{"compound": "amorphous InGaZnO4 cooled from the melt at 270 K/ps", "system": "Ga atom (bonded to 4 O; 2.92 Å from the defect) at an O vacancy (charge +2; the missing O was bonded to 1 In, 1 Ga and 1 Zn; nearest metals Zn at 1.7 Å, In at 2.1 Å, Ga at 2.9 Å, Zn at 3.2 Å and Zn at 3.5 Å)", "method": "LAK on r2SCAN geometries", "remark": "such values missed their lab check; a learned potential made the glass; includes a lasting rearrangement of the glass", "⁷¹Ga quadrupole coupling constant (C_Q) [MHz]": -13.8}